formula; method; remark; barrier to cross the sheet from its landing position [eV]
one In atom on free-standing monolayer 1H-MoS2 with two S vacancies, one in each face and as close as they can be, at 2% biaxial tension; rev-vdW-DF2 on r2SCAN+rVV10 geometries; not checked against measurements; 2.95